Simulation summary

According to r2SCAN+rVV10 shifted to the HSE06 gap, WMo3Te6Se2 (space group P-6m2) has a n_o(589 nm) of 5.03 and an index of refraction for c-polarized light (589 nm) of 3.93.
At the r2SCAN shifted to the HSE06 gap level, BaMg₂N₂ (space group P3̄m1) shows a n_o(589 nm) of 2.61 and an index of refraction for c-polarized light (589 nm) of 2.78.
At the r2SCAN+rVV10 shifted to the HSE06 gap level, Cs3PmTm2Te6 (space group C2/m) shows a RI (λ = 589 nm, ⊥ ab plane) of 2.62, a refractive index at 589 nm for light polarized along b of 2.82 and an a-axis refractive index at 589 nm of 2.82.
At the r2SCAN shifted to the HSE06 gap level, Rb4U5O16Cl2 (space group P21/c) shows a RI at 589 nm (vibration direction 8° from a) of 1.90, a refractive index (589 nm, nearly ⊥ ab plane) of 1.91 and a refractive index at 589 nm for light polarized along b of 1.92.
According to r2SCAN+rVV10 shifted to the HSE06 gap, C₁₀H₁₆MnO₉S (space group P2₁) has a principal index of refraction at λ = 589 nm with vibration direction 45° from c of 1.60, a refractive index at 589 nm for light polarized along b of 1.74 and a RI at 589 nm (vibration direction 40° from a) of 1.76.
At the r2SCAN shifted to the HSE06 gap level, CaIn₂F₈ (space group C2/m) shows a principal index of refraction at λ = 589 nm with vibration direction 25° from c of 1.47, a RI at 589 nm (vibration direction 14° from a) of 1.50 and a refractive index at 589 nm for light polarized along b of 1.51.
At the r2SCAN+U shifted to the HSE06 gap level, RbV(SO₄)₂ (space group P3̄) shows a n_o(589 nm) of 1.67 and an index of refraction for c-polarized light (589 nm) of 1.66.
At the r2SCAN shifted to the HSE06 gap level, ScSnNbO₆ (space group P4₂nm) shows a n_o(589 nm) of 2.12 and an index of refraction for c-polarized light (589 nm) of 2.24.
According to r2SCAN+rVV10 shifted to the HSE06 gap, Tl₃USb₃S₈ (space group R3̄m) has a n_o(589 nm) of 4.16 and an index of refraction for c-polarized light (589 nm) of 4.10.
At the r2SCAN shifted to the HSE06 gap level, ZnMoO4 (space group P2/c) shows a refractive index at 589 nm for light polarized along b of 2.33, an index of refraction for c-polarized light (589 nm) of 2.55 and an a-axis refractive index at 589 nm of 2.56.
At the r2SCAN+rVV10 shifted to the HSE06 gap level, C9H12N4O2S (space group C2/m) shows a refractive index at 589 nm for light polarized along b of 1.53, a principal index of refraction at λ = 589 nm with vibration direction 59° from c of 1.87 and a RI at 589 nm (vibration direction 30° from a) of 2.02.
According to r2SCAN+rVV10 shifted to the HSE06 gap, SrSn₃Se₄ (space group Pm) has a principal index of refraction at λ = 589 nm with vibration direction 21° from c of 4.15, a RI at 589 nm (vibration direction 23° from a) of 4.50 and a refractive index at 589 nm for light polarized along b of 4.86.